Formula & Space group & System & Functional & Remark & Surface energy [J/m²] \\
\hline
ordered Cd$_{0.5}$Zn$_{0.5}$S (11$\bar{2}$0) & R32, rhombohedral & - & r²SCAN+rVV10 & - & 0.38 \\
WC-type hafnium monosulfide (0001) & P$\bar{6}$m2, hexagonal & - & r²SCAN+rVV10 & - & 2.05 \\
La1 Mg8 (110) & I4/mmm, tetragonal & - & r2SCAN & - & 0.81 \\
ordered In$_{0.8}$Ga$_{0.2}$As (100) & I$\bar{4}$m2, tetragonal & - & r²SCAN+rVV10 & - & 0.71 \\
ZnBeS2 & R3m & (11-20) surface & r2SCAN & - & 0.50 \\
gallium oxyhydroxide (10$\bar{1}$1) & R3m, rhombohedral & - & r²SCAN+rVV10 & - & 1.34 \\
potassium tellurite (11$\bar{2}$2) & P$\bar{3}$, trigonal & - & r²SCAN+rVV10 & perhaps lowered by a distortion & 0.41 \\
Mo3 Si4 (103) & I4/mmm, tetragonal & - & r2SCAN & - & 2.50 \\
Ga8 Pd3 Tm3 (110) & Immm, orthorhombic & - & r2SCAN & - & 1.49 \\
N1 Na1 S25 Ta4 Ti6 V3 (0001) & P3, trigonal & - & r2SCAN & may be polar & 0.06 \\
Ru2 Sn1 Ta1 (213) & I4/mmm, tetragonal & - & r2SCAN & - & 1.90 \\
Li2 Na3 Nb1 O6 (10$\bar{2}$) & C2/c, monoclinic & - & r2SCAN & - & 0.59 \\
Heusler Co$_2$NbAl (110) & - & - & r2SCAN & - & 2.64 \\
B2 Ge1 Hf2 (11$\bar{2}$0) & P6$_3$/mmc, hexagonal & - & r2SCAN & - & 2.21 \\
Zn4O(BO3)2 & F4132 & (331) surface & r2SCAN & - & 0.84 \\
B2 Co3 Sc1 (11$\bar{2}$0) & P6/mmm, hexagonal & spin polarization neglected & PBEsol & - & 2.94 \\
C1 Fe1 O6 Rb1 Se1 (01$\bar{1}$8) & R3, rhombohedral & - & r²SCAN+U+rVV10 & perhaps lowered by a distortion & 0.48 \\
Al4 Cd5 In6 S20 (120) & I$\bar{4}$, tetragonal & - & r²SCAN+rVV10 & - & 0.75 \\
Ca1 Mg1 Se2 (10$\bar{1}$4) & R$\bar{3}$m, rhombohedral & - & r²SCAN+rVV10 & - & 0.53 \\
CsPt4Si4 & I4/m & (130) surface & r2SCAN & - & 0.85 \\
Hf2 Re6 Y1 (102) & I4$_1$/amd, tetragonal & - & r2SCAN & - & 2.88 \\
Cu1 P3 Si2 (11$\bar{1}$) & Cc, monoclinic & - & r2SCAN & may be polar & 1.02 \\
Ir6BeZnGa4 & P4mm & (106) surface & PBEsol & - & 1.96 \\
Cd1 Hf2 N2 Sc1 (0001) & P6$_3$/mmc, hexagonal & - & LDA & - & 1.81 \\